Simulation summary

Crystal, System, Theory, Remark, "Segregation energy at the most stable site, relative to a substitutional site in bulk Al (negative = favorable segregation) [eV]"
gallium at the Σ3 (112)[11̄0] symmetric tilt grain boundary in fcc aluminum, one solute per 0.78 nm² of boundary area, DFT-r2SCAN, this method missed its lab check, -0.18